Crystal & Case & Method & Remark & Electron barrier height for polarization directed away from the interface [eV] & Φn (P pointing toward the interface) [eV] & Schottky barrier for holes ΦBp (P away from the contact) [eV] & Hole barrier height for polarization directed toward the interface [eV] \\
\hline
shorted BaTiO3 FeCAP (P4mm phase, (001) orientation) with SrO-terminated SrRuO3(001) on both sides & 17 cation planes thick, ending in TiO2, cubic perovskite SrRuO3 strained to fit the film, abrupt single-domain model, with Hf in place of all the outermost cations at its top interface, polarized toward the top interface & r2SCAN+rVV10 & the same calculation in HSE06 missed its lab check & 1.13 & 0.42 & 1.08 & 1.78 \\